Compound; Space group; Method; Result
BaMnSO; P21/m; PBEsol+DMFT; "highest long-lived on-site d-electron moment in the paramagnetic (PM) phase 4.739 μB; max. d-shell μ_inst 4.766 μB"
La2Cu2I; P-6m2; PBEsol; electrical resistivity at 300 K 84 μΩ-cm